First-principles data

As substituting for Si at the coincidence interface of Si-terminated CoSi2(111) with Ta-terminated WC-type TaN(0001), one solute atom per 0.86 nm², matched at 7:12 surface cells, rotated by 10.9°, TaN strained by -2.2% and -2.2% / r²SCAN (remark: not checked against measurements; an idealized interface, with no sites tried inside the TaN; the conductor would break within itself first) / substitutional-solute segregation energy to the CoSi2 fracture surface from bulk CoSi2 (negative for favorable segregation): -1.47 eV